We ran LDA on S replacing Te in CuSc6Te2 (space group P-62m) (1 of 6 replaced) (remark: doubtful: it includes the strain energy of another functional's geometry) and found that its substitutional energy is -0.7 eV. When Nb replacing Ta in Ni9Sb2Ta (space group P4/mmm) (1 of 4 replaced) is calculated with PET-OMat-S (machine-learned potential), the substitutional energy is 0.4 eV. We ran HSE on Si replacing Ga in GaIr3Y2 (space group P6_3/mmc) (1 of 6 replaced) and found that its substitutional energy is -0.8 eV. When Hf replacing Nb in Cr3Si-type Nb3Si (1 of 24 replaced) is calculated with HSE (remark: doubtful: the cells may differ in a second way, such as a distortion that only some of them made, so their differences needn't come from the stated change), the substitutional energy is 0.4 eV. When Al replacing Ge (5-fold site) in Ge3LaNi (space group I4mm) (1 of 15 replaced) is calculated with r²SCAN, the substitutional energy is 0.0 eV. We ran optB86b-vdW on W substituting for Nb in NbAu2 (space group P6/mmm) (1 in 9) (remark: doubtful: it includes the strain energy of another functional's geometry) and found that its substitutional energy is 1.9 eV. We ran GGA-PBEsol on P substituting for N in CaSnN2 (space group I-42d) (1 in 16) and found that its substitutional energy is 0.5 eV. When Mg replacing Ca in CaRuZn (space group C2/m) (1 of 12 replaced) is calculated with GGA-PBEsol, the substitutional energy is 0.2 eV. We ran PET-MAD-S 1.6 (machine-learned potential) on P replacing N (site 4 of 8) in GaN8Sc6Y (space group Pmm2) (1 of 16 replaced) and found that its substitutional energy is 3.4 eV. When Sb replacing Sn (site 1 of 2) in CdSn3Te4 (space group P4/mmm) (1 of 12 replaced) is calculated with r²SCAN, the substitutional energy is 0.8 eV. When Cd replacing In in AlCInSc2 (space group P4/mmm) (1 of 6 replaced) is calculated with GGA-PBEsol, the substitutional energy is 0.5 eV. We ran LDA on Cl substituting for Se (site 1 of 3) in La8Ge3Se5 (space group R-3m) (1 in 10) (remark: doubtful: it includes the strain energy of another functional's geometry) and found that its substitutional energy is 0.1 eV. When Au replacing Ag (site 1 of 2) in Ag3Pt (space group I4/mmm) (1 of 24 replaced) is calculated with TM (remark: doubtful: it includes the strain energy of another functional's geometry), the substitutional energy is -0.1 eV. When vanadium replacing Ga in AsGa (1 of 16 replaced) is calculated with HSE (remark: doubtful: it includes the strain energy of another functional's geometry), the substitutional energy is 0.3 eV. When Sb replacing S (3-fold site) in Ba2Cu5LaS6 (space group C2/m) (1 of 12 replaced) is calculated with r²SCAN, the substitutional energy is 2.4 eV. When As replacing Si in CaCo2GeSi (space group I4mm) (1 of 5 replaced) is calculated with LDA (remark: doubtful: it includes the strain energy of another functional's geometry), the substitutional energy is -0.1 eV. When Zr replacing Ti in BRh6Ti2 (space group Fm-3m) (1 of 8 replaced) is calculated with GGA-PBEsol, the substitutional energy is -0.6 eV. When Fe replacing Rh in CaP3Rh4 (space group P4/mmm) (1 of 16 replaced) is calculated with MACE-MPA-0 (machine-learned potential), the substitutional energy is 0.6 eV. When Ni replacing Pt in Ir3Pt (space group P4/mmm) (1 of 8 replaced) is calculated with optB88-vdW (remark: doubtful: it includes the strain energy of another functional's geometry), the substitutional energy is 0.0 eV. We ran GGA-PBEsol on B replacing O in MgOSr3 (space group Pm-3m) (1 of 8 replaced) and found that its substitutional energy is 7.7 eV. When Ga substituting for Zn (site 2 of 3) in CdHg2Zn3S6 (space group P3m1) (1 in 9) is calculated with GGA-PBEsol (remark: doubtful), the substitutional energy is 1.0 eV. We ran HSE on Pb replacing In in InPd2S3 (space group P-3m1) (1 of 6 replaced) (remark: doubtful: the cells may differ in a second way, such as a distortion that only some of them made, so their differences needn't come from the stated change) and found that its substitutional energy is 0.0 eV. When Mg replacing Sc in In2N3Sc (space group P-3m1) (1 of 4 replaced) is calculated with HSE (remark: doubtful: it includes the strain energy of another functional's geometry), the substitutional energy is 4.1 eV. When Pd replacing Pt in CuMgPtSc (space group F-43m) (1 of 8 replaced) is calculated with GGA-PBEsol, the substitutional energy is 0.6 eV.